| formula | space group | theory | total magnetic moment per atom [μB/atom] |
|---|---|---|---|
| 1T-lithium titanium disulfide | - | r²SCAN | 0.22 |
| calcium chromite | #62 | r2SCAN+U | 0.00 |
| YBiNi₂O₆ | #146 | r2SCAN+U | 0.00 |
| RbCeTe₂ | #166 | r2SCAN+rVV10 | 0.00 |
| SrGdSi₄N₇ | #186 | r²SCAN | 0.54 |
| LiSr2Fe2N3 | C2/c | r²SCAN | 0.00 |
| CuRu₂(P₂O₇)₂ | #2 | r²SCAN | 0.14 |
| CoCl2·H2O | Pna21 | r2SCAN+U+rVV10 | 0.00 |
| Sr₂FeTeO₆ | #2 | r2SCAN+U | 0.00 |
| CeMnAsO | #129 | r²SCAN | 0.00 |
| KTi₂F₇ | #10 | r2SCAN+U | 0.00 |
| NpH₃CPO₅ | #2 | r2SCAN+rVV10 | 0.00 |